{"compound": "monoclinic BaCO₃", "method": "DFT-PBEsol", "lowest q = 0 optical phonon frequency ν_opt (minus sign if imaginary) [cm-1]": 62.96}
{"compound": "Au2 K1", "space_group": "#74", "method": "DFT-r2SCAN", "lowest q = 0 optical phonon frequency ν_opt (minus sign if imaginary) [cm-1]": 41.48}
{"compound": "Sc1 Sn2", "space_group": "#63", "method": "DFT-HSE06", "lowest q = 0 optical phonon frequency ν_opt (minus sign if imaginary) [cm-1]": 59.03}
{"compound": "Al3 In1 P1 Sb3", "space_group": "#160", "method": "DFT-PBEsol", "lowest q = 0 optical phonon frequency ν_opt (minus sign if imaginary) [cm-1]": 38.93}